When Sn migration by the vacancy mechanism in NbC [Fm-3m] (on Nb's site, paired with a vacancy of Nb, rich limits set by the pure elements or spontaneous vacancies, ignoring other compounds) is calculated with optB86b-vdW on r²SCAN geometries (remark: the same calculation in r2SCAN missed its lab check; an upper bound; diffusion in real samples may be far faster), the Q with thermal equilibrium vacancies (Nb-rich limit) is 8.35 eV and the Q with thermal equilibrium vacancies (C-rich limit) is 8.22 eV.

When Al on Si's site next to F on O's site in alpha-quartz SiO2 [P3221] (in its lowest form at each charge) is calculated with HSEsol (remark: the supercell may bias an open shell's anisotropy; not checked against measurements), the lowest principal elastic dipole moment at charge +1 and E_F = E_v (positive sign: defect expands the lattice) is -1.4 eV, the median eigenvalue of P_ij for q = +1 and E_F = E_v (positive = lattice expansion) is 1.6 eV and the largest elastic dipole eigenvalue at charge +1, Fermi energy at the valence-band maximum (positive if the lattice expands) is 5.3 eV.